4H-SiC, Ta_i, 4H polytype, charge +2, spin 1/2, about Cs symmetry, nucleus: Ta with 6 C at 2.03 to 2.50 Å and 5 Si at 2.26 to 2.51 Å, part of the defect and with the most spin by PBEsol on HSE06 geometries (remark: transition-metal guests' couplings missed their lab check; much of the isotropic part may be the PAW potential's error; the PAW potential made test molecules' isotropic parts too large; the orbital term is left out, and may be large; the isotropic part lacks core polarization) → isotropic hyperfine coupling constant of ¹⁸¹Ta -113 MHz
m-ZrO2, Y_Zr–Ta_Zr complex, charge -1, spin 1/2, about C1 symmetry, nucleus: Ta with 7 O at 2.01 to 2.24 Å, part of the defect and with the most spin by PBEsol on HSE06 geometries (remark: transition-metal guests' couplings missed their lab check; much of the isotropic part may be the PAW potential's error; the PAW potential made test molecules' isotropic parts too large; the orbital term is left out, and may be large; the isotropic part lacks core polarization) → isotropic hyperfine coupling constant of ¹⁸¹Ta -223 MHz
HfO2 [Pca21], Y_Hf–Ta_Hf complex, charge +1, spin 1/2, about C1 symmetry, nucleus: Ta with 7 O at 1.92 to 2.25 Å, part of the defect, 4.84 Å from the atom with the most spin by HSE06 (remark: transition-metal guests' couplings missed their lab check; the PAW potential made test molecules' isotropic parts too large; the electron may be partly the host's own; the isotropic part lacks core polarization; in a test radical the isotropic part was over 25% off the all-electron value) → isotropic hyperfine coupling constant of ¹⁸¹Ta 0.30 MHz
HfZrO4 [Pc], Ta_Hf–Mg_Hf complex, polar orthorhombic phase, Hf and Zr in alternate (001) planes, charge -2, spin 1/2, about C1 symmetry, nucleus: Ta with 7 O at 2.01 to 2.31 Å, part of the defect and with the most spin by PBEsol on HSE06 geometries (remark: transition-metal guests' couplings missed their lab check; much of the isotropic part may be the PAW potential's error; the PAW potential made test molecules' isotropic parts too large; the orbital term is left out, and may be large; the isotropic part lacks core polarization) → isotropic hyperfine coupling constant of ¹⁸¹Ta -240 MHz